First-principles data

When neutral H in an interstitial position (H_{i}) in monoclinic ordered Ta0.5Nb0.5Ga3 (space group C2/m) (24-atom cell, from the pure elements) is calculated with DFT-r2SCAN (remark: doubtful: it includes the strain energy of another functional's geometry), the formation energy is 1.2 eV.
We ran DFT-PBE on tetragonal VCoNiSi6(1 0 0) (space group I4mm) (3.6 Å film) and found that its density of states within about 0.2 eV of the Fermi level is 0.500 states/eV per atom.